First-principles data

Calculations on the band of the bend of OH bonded to Hf and Si (mixed with the bend of OH bonded to Si; motion of the slab's own bonds; 2 modes per cell) at the reacting site after the step Hf-O-H* + SiH3(NiPr2) → Hf-O-SiH3* + HNiPr2 (earlier: HfCl4 binds at O-H and loses Cl as HCl, then H2O replaces the grafted group's Cl with OH, releasing HCl (three times)) on (101)-oriented alpha-cristobalite SiO2 with 4.9 Q3 Si-OH surface sites per nm² (1.6 nm² per periodic cell) with rev-vdW-DF2 (remark: not checked against measurements; the product may have lower forms) yield an infrared intensity (per cell, field normal to the surface) of 14 km/mol.
Calculations on the band of the twist of SiH2 bonded to two Ge (one mode per cell) at the reacting site after the step SiH2(g) → SiH2* (at the two atoms of one dimer (bare Ge and bare Ge)) on clean Si(001)-(2×1) surface (2.4 nm² per periodic cell) with DFT-PBEsol (remark: not checked against measurements; the product may have lower forms) yield an infrared intensity (per cell, field normal to the surface) of 0.0 km/mol.